First-principles data

Task: estimate the r²SCAN result for a neutral W antisite on the Ti site (site 1 of 2) in W2TaTi2N5 (P3m1, #156) (40-atom simulation cell, with respect to the elemental phases).
Answer: formation energy E_f 2.2 eV

Q: What does r²SCAN give for a neutral In antisite on the Ag site (site 3 of 3) in Sn2In6Ag3Au5 (Pmm2, #25) (32-atom simulation cell, with respect to the elemental phases) (remark: doubtful)?
A: The formation energy E_f is 0.2 eV.

Q: What does PBEsol give for a neutral Eu vacancy in europium(II) iodide (Pbca, #61) (24-atom simulation cell, I-rich chemical potentials)?
A: The formation energy E_f is -1.9 eV.

Q: What does r²SCAN give for neutral O at an interstitial site in PdIr3Ca2Ge4 (P-4m2, #115) (30-atom simulation cell, with respect to the elemental phases)?
A: The formation energy E_f is -1.9 eV.

Task: estimate the r²SCAN result for a neutral Mg-on-Hf antisite in Mg3Hf2TaN6 (C2/m) (36-atom cell, from the pure elements).
Answer: formation energy E_f 1.0 eV

Task: estimate the PET-OMat-S (machine-learned potential) result for a neutral Y vacancy (next to 4 Ga and 3 Pd) in Y2PdGa (P21/m) (32-atom cell, from the pure elements).
Answer: formation energy E_f 2.7 eV

Task: estimate the HSE06 result for a neutral Fe vacancy in FeLa2LiO6 (R-3, #148) (40-atom simulation cell, with respect to the elemental phases) (remark: not the ground state; doubtful: it includes the strain energy of another functional's geometry).
Answer: formation energy E_f 10.0 eV

Q: What does HSE06 give for a neutral Pt vacancy in PtIn5 (I4/mcm) (24-atom cell, Pt-rich) (remark: doubtful: it includes the strain energy of another functional's geometry)?
A: The formation energy E_f is 2.3 eV.

Q: What does PET-MAD-S 1.6 (machine-learned potential) give for a neutral Sb vacancy in Hf3Pd4Bi2Sb2 (Fmm2) (33-atom cell, from the pure elements)?
A: The formation energy E_f is 3.7 eV.

Task: estimate the PBEsol result for a neutral Rh vacancy (4-fold site) in Rh6MgSi4 (P-6m2, #187) (33-atom simulation cell, with respect to the elemental phases).
Answer: formation energy E_f 1.9 eV

Task: estimate the PBEsol result for a neutral S vacancy in Cs2Pt3S4 (Fmmm) (36-atom cell, from the pure elements).
Answer: formation energy E_f 2.3 eV

Task: estimate the r2SCAN+D3(BJ)-ATM result for a neutral Mo-on-Nb antisite in TaNb2Mo5 (I4/mmm) (32-atom cell, from the pure elements).
Answer: formation energy E_f 0.2 eV

Task: estimate the PET-OMat-S (machine-learned potential) result for a neutral Pt vacancy (site 1 of 2) in Pt3Nb (I4/mmm, #139) (36-atom simulation cell, Pt-rich chemical potentials).
Answer: formation energy E_f 1.5 eV

Task: estimate the rVV10 result for a neutral Nb vacancy in NbTeBr3 (P2/c) (40-atom cell, from the pure elements).
Answer: formation energy E_f 3.3 eV

Q: What does PBEsol give for a neutral W antisite on the Mo site (next to 8 Mo) in Mo8W (I4/mmm, #139) (27-atom simulation cell, W-rich chemical potentials)?
A: The formation energy E_f is 0.0 eV.

Task: estimate the HSE06 result for neutral interstitial O in SnCu6O8 (Fm-3m, #225) (30-atom simulation cell, with respect to the elemental phases) (remark: doubtful: it includes the strain energy of another functional's geometry).
Answer: formation energy E_f 1.8 eV